Simulation summary

Formula; Symmetry; Functional; Result
N3P2Sr8; C2/m; r²SCAN+rVV10; "principal component of the electric field gradient at the phosphorus site -3.02 ×10²¹ V/m²; η_Q(P) 0.19"
BaPd3AsP; Cmcm; r2SCAN; "principal component of the electric field gradient at the barium site -1.16 ×10²¹ V/m²; η_Q(Ba) 0.18; abs(C_Q) for Ba 6.63 MHz; highest ν_NQR(Ba) 3.33 MHz; principal component of the electric field gradient at the arsenic site -17.5 ×10²¹ V/m²; η_Q(As) 0.56"
La3NSb; P63/mmc; r²SCAN+rVV10; "principal component of the electric field gradient at the lanthanum site 10.8 ×10²¹ V/m²; η_Q(La) 0.30; abs(C_Q) for La 54.0 MHz; highest ν_NQR(La) 11.5 MHz; principal component of the electric field gradient at the antimony site -0.86 ×10²¹ V/m²; η_Q(Sb) 0.00"
CdMgS2; P-4m2; r2SCAN; "principal component of the electric field gradient at the magnesium site 0.31 ×10²¹ V/m²; η_Q(Mg) 0.00; abs(C_Q) for Mg 1.49 MHz; highest ν_NQR(Mg) 0.446 MHz; principal component of the electric field gradient at the cadmium site -1.40 ×10²¹ V/m²; η_Q(Cd) 0.00"